Simulation summary

monoclinic Ru₃Cu₂O₈(100) in C2/m, No. 12, 4.7 Å film; DFT-LDA (remark: doubtful: it includes the strain energy of another functional's geometry); surface formation energy 0.59 J m-2
La2CuSi2 in C2/m, (010) surface, 8.4 Å film; DFT (r2SCAN); surface formation energy 1.28 J m-2